First-principles data

Compound	Theory	Average volume per atom [Å³/atom]
B1 NpTe	DFT-LDA	27.6